1. h-BN (space group P63/mmc, #194), V_B–C_B complex, measured cell parameters, net charge -1, electron spin 1/2, defect symmetry close to Cs: r²SCAN on HSE06 geometries net spin on all the B atoms 0.01 electrons, net spin on all the C atoms 0.00 electrons, net spin on all the N atoms 0.99 electrons
2. hafnon (HfO4Si), N_O–B_Si complex, charge state -1, total spin 1/2, point group approx. Cs: r²SCAN on HSE06 geometries net spin on all the B atoms 0.00 electrons, net spin on all the Hf atoms 0.00 electrons, net spin on all the N atoms 0.86 electrons, net spin on all the O atoms 0.15 electrons, net spin on all the Si atoms 0.00 electrons
3. GaN, Mn_Ga–B_Ga complex, charge q = +2, electron spin 1, symmetry ≈ Cs: r²SCAN on HSE06 geometries net spin on all the B atoms 0.00 electrons, net spin on all the Ga atoms 0.10 electrons, net spin on all the Mn atoms 1.93 electrons, net spin on all the N atoms -0.03 electrons
4. MgO, Sc_Mg–B_Mg complex, charge state +1, total spin 1/2, point group approx. Cs: PBEsol on HSE06 geometries net spin on all the B atoms 0.56 electrons, net spin on all the Mg atoms 0.12 electrons, net spin on all the O atoms 0.32 electrons, net spin on all the Sc atoms 0.00 electrons
5. 4H-CSi, Sc_Si–B_C complex, 4H host, C-sublattice h site and Si-sublattice k site, -1 charge state, spin-1/2, near-Cs symmetry: HSE06 net spin on all the B atoms 0.55 electrons, net spin on all the C atoms 0.17 electrons, net spin on all the Sc atoms 0.20 electrons, net spin on all the Si atoms 0.08 electrons
6. sinoite (N2OSi2), O_N–B_Si complex, +1 charge state, S = 1/2, symmetry close to C1: DD-PBE0 on HSE06 geometries net spin on all the B atoms -0.01 electrons, net spin on all the N atoms 0.95 electrons, net spin on all the O atoms 0.07 electrons, net spin on all the Si atoms -0.01 electrons
7. β-N4Si3 (space group P63/m, #176), Si_N–B_Si complex, charge state +1, total spin 1/2, N site with CN = 3 (avg. N–Si 1.73 Å), point group ≈ C1: r²SCAN on HSE06 geometries net spin on all the B atoms 0.14 electrons, net spin on all the N atoms 0.41 electrons, net spin on all the Si atoms 0.45 electrons